Compound  System  Method  Remark  Result
β-Si3N4(0001) slab carrying 6.0 OH and 6.0 NH surface groups per nm²  reaction O-H* + butanal → O-(butanal·H)*, cell footprint 1.50 nm², gas pressure set to 10 Pa  transition-state theory on ωB97M-V//r2SCAN+rVV10  r2SCAN+rVV10 missed its lab check on sticking probabilities; an unconfirmed saddle; the slab has a lower form; with estimated vibrations  Arrhenius activation energy of the reaction from the adsorbed state (250 °C) 0.97 eV; log10 of the rate constant of the reaction from the adsorbed state in s⁻¹ (250 °C) 1.8; log10 of the reverse rate constant in s⁻¹ (250 °C) 3.0; log10 of the forward rate per site in s⁻¹, ignoring the reverse reaction (250 °C) -4.0
a-SiO2 with a surface OH coverage of 4.1 per nm²  reaction O-H* + Hf(NMe2)4 → O-Hf(NMe2)3* + HNMe2 (Hf(NMe2)4 = tetrakis(dimethylamido)hafnium) at a full inhibitor layer of methanesulfonic acid (bound by MeSO3H + OH* → CH3SO3* + H2O; 3.4 per nm²), less one molecule per cell,, cell footprint 1.45 nm², gas pressure set to 10 Pa  transition-state theory on r2SCAN+rVV10  not checked against measurements; an unconfirmed saddle; one patch of a glass that a learned potential made; the slab has a lower form; with estimated vibrations  Arrhenius activation energy of the reaction from the adsorbed state (250 °C) 0.06 eV; log10 of the prefactor of the reaction from the adsorbed state in s⁻¹ (250 °C) 13.1; log10 of the rate constant of the reaction from the adsorbed state in s⁻¹ (250 °C) 12.5; log10 of the reverse rate constant in s⁻¹ (250 °C) 10.0; log10 of the reaction probability per collision (250 °C) -3.4
bare TiN(100) surface  reaction MoO2Cl2 → MoO2Cl* + Cl* at a full inhibitor layer of 3-hexyne (bound by hexyne → C6H9* + ½ H2; 2.8 per nm²), less one molecule per cell,, cell footprint 1.78 nm², gas pressure set to 10 Pa  transition-state theory on r2SCAN+rVV10  not checked against measurements; its electronic state is in doubt; with estimated vibrations  Arrhenius activation energy of the reaction from the adsorbed state (400 °C) 0.75 eV; log10 of the prefactor of the reaction from the adsorbed state in s⁻¹ (400 °C) 13.2; log10 of the rate constant of the reaction from the adsorbed state in s⁻¹ (400 °C) 7.6; log10 of the forward rate per site in s⁻¹, ignoring the reverse reaction (400 °C) 4.2
bare Ru(0001)  reaction Si(nBu)(OH)3 → C4H11O3Si* + H* (by O-H scission; Si(nBu)(OH)3 = butyltrihydroxysilane), 1.01 nm² cell, gas at 10 Pa  transition-state theory on r2SCAN+rVV10  this method missed its lab check on sticking probabilities; with estimated vibrations  Arrhenius activation energy of the reaction from the adsorbed state (250 °C) 0.26 eV; log10 of the prefactor of the reaction from the adsorbed state in s⁻¹ (250 °C) 12.8; log10 of the rate constant of the reaction from the adsorbed state in s⁻¹ (250 °C) 10.3; log10 of the reverse rate constant in s⁻¹ (250 °C) 2.8; log10 of the reaction probability per collision (250 °C) 0.0
clean Mo(110)  reaction HfCl4 → HfCl3* + Cl* at a full inhibitor layer of (dimethylamino)trimethylsilane (bound by SiMe3(NMe2) → SiC5H14N* + ½ H2; 2.0 per nm²), less one molecule per cell,, cell footprint 1.54 nm², gas pressure set to 10 Pa  transition-state theory on rev-vdW-DF2//r2SCAN+rVV10  not checked against measurements; with estimated vibrations  Arrhenius activation energy of the reaction from the adsorbed state (250 °C) 0.16 eV; log10 of the rate constant of the reaction from the adsorbed state in s⁻¹ (250 °C) 11.5; log10 of the reverse rate constant in s⁻¹ (250 °C) 11.8; log10 of the forward rate per site in s⁻¹, ignoring the reverse reaction (250 °C) 4.1
a-Al2O3 with a surface OH coverage of 7.2 per nm²  reaction O-H* + Mo(NMe2)4 → O-Mo(NMe2)3* + HNMe2 (Mo(NMe2)4 = tetrakis(dimethylamido)molybdenum) at a full inhibitor layer of (dimethylamino)trimethylsilane (bound by SiMe3(NMe2) + H* → SiC3H9* + C2H7N; 2.7 per nm²), less one molecule per cell,, cell footprint 1.11 nm², gas pressure set to 10 Pa  transition-state theory on optB88-vdW//r2SCAN+rVV10  not checked against measurements; its electronic state is in doubt; one patch of a glass that a learned potential made; the slab has a lower form; with estimated vibrations  Arrhenius activation energy of the reaction from the adsorbed state (250 °C) 1.10 eV; log10 of the rate constant of the reaction from the adsorbed state in s⁻¹ (250 °C) -0.4; log10 of the reverse rate constant in s⁻¹ (250 °C) 6.3; log10 of the reaction probability per collision (250 °C) -8.7
a-HfO2 with a surface OH coverage of 6.7 per nm²  reaction [C2H5O]* + Ru(EtCp)2 → EtCp* + [C2H5O]Ru(EtCp) (Ru(EtCp)2 = bis(ethylcyclopentadienyl)ruthenium) at a full inhibitor layer of ethanol (bound by EtOH + OH* → C2H5O* + H2O; 5.9 per nm²), cell footprint 1.19 nm², gas pressure set to 10 Pa  transition-state theory on r2SCAN+rVV10  not checked against measurements; an inhibitor lifts off the surface, over an unknown barrier; from a constrained structure, not a true saddle; one patch of a glass that a learned potential made; with estimated vibrations  Arrhenius activation energy of the reaction from the adsorbed state (250 °C) 4.81 eV; log10 of the prefactor of the reaction from the adsorbed state in s⁻¹ (250 °C) 12.5; log10 of the rate constant of the reaction from the adsorbed state in s⁻¹ (250 °C) -33.9; log10 of the reaction probability per collision (250 °C) -45.7
amorphous Ta2O5 with 4.7 OH per nm²  reaction O-H* + Hf(MeCp)2Me2 → O-Hf(MeCp)2Me* + CH4 (Hf(MeCp)2Me2 = dimethylbis(methylcyclopentadienyl)hafnium), 1.27 nm² cell, gas at 10 Pa  transition-state theory on ωB97M-V//r2SCAN+rVV10  r2SCAN+rVV10 missed its lab check on sticking probabilities; one patch of a glass that a learned potential made; the saddle covers only part of the step; the slab has a lower form  Arrhenius activation energy of the reaction from the adsorbed state (250 °C) 0.44 eV; log10 of the rate constant of the reaction from the adsorbed state in s⁻¹ (250 °C) 7.9; log10 of the reverse rate constant in s⁻¹ (250 °C) -11.1; log10 of the reaction probability per collision (250 °C) 0.0
clean Cu(111)  reaction HfCp(NMe2)3 → C11H22HfN3* + H* (by C-H scission; HfCp(NMe2)3 = (cyclopentadienyl)tris(dimethylamido)hafnium) at a full inhibitor layer of benzenethiol (bound by PhSH → C6H5S* + ½ H2; 5.4 per nm²), less one molecule per cell,, cell footprint 1.48 nm², gas pressure set to 10 Pa  transition-state theory on rev-vdW-DF2//r2SCAN+rVV10  not checked against measurements; a higher saddle may lie on the way; a surface atom is drawn up, over an unknown barrier; an unconfirmed saddle; with estimated vibrations  Arrhenius activation energy of the reaction from the adsorbed state (250 °C) 2.79 eV; log10 of the rate constant of the reaction from the adsorbed state in s⁻¹ (250 °C) -14.2; log10 of the reaction probability per collision (250 °C) -28.8
Cu2O(100) with 5.6 bridging OH/nm² (model of native copper oxide)  reaction O-H* + Hf(NO3)4 → O-Hf(NO3)3* + HNO3, cell footprint 1.43 nm², gas pressure set to 10 Pa  transition-state theory on optB88-vdW//r2SCAN+rVV10  r2SCAN+rVV10 missed its lab check on sticking probabilities  Arrhenius activation energy of the reaction from the adsorbed state (250 °C) 0.38 eV; log10 of the rate constant of the reaction from the adsorbed state in s⁻¹ (250 °C) 9.6; log10 of the reverse rate constant in s⁻¹ (250 °C) 12.5; log10 of the reaction probability per collision (250 °C) 0.0
bare W(110)  reaction HfCp(OMe)3 → C8H13HfO3* + H* (by C-H scission; HfCp(OMe)3 = (cyclopentadienyl)trimethoxohafnium) at a full inhibitor layer of bis(dimethylamino)dimethylsilane (bound by SiMe2(NMe2)2 → SiC4H12N* + C2H6N*; 1.3 per nm²), 1.48 nm² cell, gas at 10 Pa  transition-state theory on r2SCAN+rVV10  not checked against measurements; with estimated vibrations  Arrhenius activation energy of the reaction from the adsorbed state (250 °C) 1.11 eV; log10 of the prefactor of the reaction from the adsorbed state in s⁻¹ (250 °C) 7.1; log10 of the rate constant of the reaction from the adsorbed state in s⁻¹ (250 °C) -3.6; log10 of the reverse rate constant in s⁻¹ (250 °C) 5.0; log10 of the reaction probability per collision (250 °C) -16.7